GGA-PBEsol predicts that the band of the Si-O stretch of OH bonded to Si (mixed with the bend of OH bonded to Si; motion of the slab's own bonds; the lower in wavenumber of 2 such; 2 modes per cell) at the reacting site before the step O-MoOCl3* + NH3 → O-MoOCl2(NH2)* + HCl (earlier: MoOCl4 binds at O-H and loses Cl as HCl) on Q³ α-cristobalite SiO2(101) surface (4.9 SiOH nm⁻²) (1.6 nm² cell) has a mean length of the stretching bonds of 1.642 Å.